formula  system  functional  remark  out-of-plane polar cation–anion displacement δ_z in cation plane 2 [Å]  out-of-plane polar cation–anion displacement δ_z in cation plane 3 [Å]  out-of-plane polar cation–anion displacement δ_z in cation plane 4 [Å]  out-of-plane polar cation–anion displacement δ_z in cation plane 5 [Å]
a shorted capacitor of polar (Pca21) Hf0.5Zr0.5O2 (001) between Mo(110) electrodes  6 cation planes thick, ordered alloy, bcc Mo strained to fit the film, abrupt single-domain model, polarization counted from cubic fluorite, planes counted from the interface that the polarization points away from  r²SCAN+rVV10  not checked against measurements  0.27  0.28  0.29  0.28